Simulation summary

When one Fe atom on free-standing graphene with a single C vacancy whose 3 rim atoms are replaced by N (at the transition state for passing through) is calculated with r2SCAN+rVV10, the distance from the sheet's mid-plane is 0.00 Å, the Bader charge of Fe is 1.18 e, the Hirshfeld moment of Fe is 2.97 μB, the net spin moment is 3 μB, the shortest Fe-N distance is 1.75 Å and the deformation energy of the sheet is 1.74 eV.